Simulation summary

Formula & Symmetry & System & Method & Remark & Result \\
\hline
tetragonal ordered Ag$_2$Sb$_{0.5}$As$_{0.5}$ & P4mm, No. 99 & under uniaxial strain of -3% in the [100] direction & GGA-PBEsol & - & mean density of states in a window of roughly ±0.2 eV centred on E$_F$ 0.414 states/eV per atom \\
monoclinic ordered In$_{0.25}$Ga$_{0.25}$Al$_{0.5}$N & Pm, No. 6 & ε$_{biax}$ = +1.2% in the (010) plane & GGA-PBEsol & - & maximum first-shell bond length around nitrogen 2.170 Å; perpendicular strain ε$_⊥$ along the (010) normal -0.779 % \\
YCo2F8 & I-42m & - & PBE+U & - & total magnetic moment per atom 0.0 μB/atom \\
YTaSe₂Te₂ & #187 & in the YVSe₂Te₂ lattice & r²SCAN & - & mean density of states in a window of roughly ±0.4 eV centred on E$_F$ 0.682 states/eV per atom \\
orthorhombic YGdCuO$_4$ & Cmcm, No. 63 & - & GGA-PBEsol & - & total magnetic moment per atom 1.0 μB/atom \\
hexagonal MoReS$_2$Se$_2$ & P$\bar{6}$m2, No. 187 & +3.6% (0001) biaxial strain, out-of-plane dimension fixed & GGA-PBE & - & calculated E$_{gap}$ 0.0 eV \\
hexagonal RbAu$_4$Ga$_6$ & P$\bar{6}$m2, No. 187 & - & r²SCAN & - & formation energy -0.2 eV per atom \\
cubic Sc$_3$LaB & Pm$\bar{3}$m, No. 221 & - & r²SCAN & - & mean density of states in a window of roughly ±0.2 eV centred on E$_F$ 1.317 states/eV per atom \\
orthorhombic TaWN$_2$ & Pmm2, No. 25 & in the VWN$_2$ lattice & GGA-PBE & - & calculated E$_{gap}$ 0.0 eV \\
tetragonal NiCo$_2$CuAl$_2$ & P$\bar{4}$m2, No. 115 & - & GGA-PBEsol & - & cell volume per atom 14 Å³ per atom \\
Ba2SnTiO6 & Fm-3m & -2% uniaxial strain along [001] & GGA-PBEsol & - & cell volume per atom 13 Å³ per atom \\
wolframite-type nickel(II) tungstate & - & under uniaxial strain of +3% in the [100] direction & B3LYP & not the ground state & total magnetic moment per atom 0.3 μB/atom \\